{"formula": "Al2 B2 Ga1 N5", "sg": "Imm2", "case": "(010) slab, 21.4 Å film", "xc": "r2SCAN", "surface energy per unit area [J/m2]": 3.00}
{"formula": "O4 Sr1 W1", "sg": "C2/c", "case": "Cd_W, 1 in 4", "xc": "DD-r²SCANH", "computed electronic gap between occupied and empty levels [eV]": 4.468, "total magnetic moment per cell [μB]": 4, "maximum site-projected spin moment [μB]": 0.888}
{"formula": "B3 Nb2", "sg": "C2/c", "case": "Al_B (site 1 of 3), 1 in 30", "xc": "r2SCAN", "substitution energy E_sub [eV]": 3.42}
{"formula": "Ag1 Cd3 P1 S6", "sg": "Cc", "case": "neutral Li_i, 44-atom cell, from the pure elements", "xc": "HSE06", "remark": "doubtful: it includes the strain energy of another functional's geometry", "E_form [eV]": -0.19}
{"formula": "Sb2 V1 Zr6", "sg": "P-62m", "xc": "PBEsol", "C33 [GPa]": 150.0, "C44 [GPa]": 75.10, "ν_VRH": 0.307, "polycrystalline longitudinal sound velocity [km/s]": 5.005, "shear sound speed (polycrystalline) [km/s]": 2.642, "Debye temperature Θ_D from the average sound velocity [K]": 318.2}
{"formula": "Ag7 Sn1", "sg": "Fm-3m", "case": "neutral Sn_Ag (next to 10 Ag and 2 Sn), 32-atom cell, Sn-rich", "xc": "r2SCAN", "E_form [eV]": 0.57}
{"formula": "Fe3 Ni4", "sg": "Immm", "xc": "LDA", "remark": "doubtful: it includes the strain energy of another functional's geometry", "heat of formation [eV/atom]": 0.00}
{"formula": "Cd1 Cu3 Mg2 Y3", "sg": "Amm2", "xc": "LAK", "remark": "doubtful: it includes the strain energy of another functional's geometry", "energy of mixing ΔE_mix (reference states: MgYCu and CdYCu, both in space group P-62m) [meV per atom]": -4.054}